Simulation summary

formula, symmetry, theory, ρλ product along the least favorable axis [×10⁻¹⁶ Ω m²], spin polarization of the current [%]
Ni6In2C, P4/mmm, r2SCAN, 16.5, 35